{"compound": "Ag2ZnSnS4", "space_group": "I-42m", "system": "Pb substituting for Ag, 1 in 8", "method": "hybrid DFT (HSE06)", "calculated largest eigenvalue gap in the neighborhood of the Fermi level [eV]": 1.289, "calculated highest occupied to lowest unoccupied eigenvalue gap [eV]": 0.000}
{"compound": "Ba2LaTaO6", "space_group": "R-3", "system": "Lu substituting for Ta, 1 in 4", "method": "optB88-vdW", "remark": "doubtful: it includes the strain energy of another functional's geometry", "ΔE_sub [eV]": 3.99}
{"compound": "Au3InSbBi", "space_group": "P21/m", "system": "(010) surface, 8.2 Å film", "method": "GAM", "work function [eV]": 3.83}
{"compound": "MnFeAl2", "space_group": "I-4m2", "method": "DFT (PBEsol)", "a-axis length [angstrom]": 3.592, "length of lattice vector c [angstrom]": 7.870, "density ρ [g/cm3]": 5.388, "nearest-neighbor distance averaged over all atoms [angstrom]": 2.540, "shortest nearest-neighbor distance [angstrom]": 2.540}
{"compound": "tetragonal CaCo2B2N", "space_group": "I4/mmm, No. 139", "system": "(100) facet, 3.4 Å film", "method": "HSE12s", "largest local spin magnetic moment μ_spin [μB]": 1.945}
{"compound": "Zr3C2N", "space_group": "P-3m1", "method": "MACE-MPA-0 (machine-learned potential)", "wavenumber of the lowest-lying optical phonon at the Brillouin zone centre (negative if imaginary) [1/cm]": 127.9}
{"compound": "tetragonal La2PtPd3Al4", "space_group": "P-4m2, No. 115", "system": "silicon substitutional on aluminum (site 2 of 3), 1 in 16", "method": "DFT (r2SCAN)", "ΔE_sub [eV]": -0.08}
{"compound": "monoclinic AgBrCl", "space_group": "P21/m, No. 11", "method": "DFT-LDA", "near-Fermi-level density of states (DOS, window half-width ≈ 0.2 eV) [states/eV per atom]": 0.719}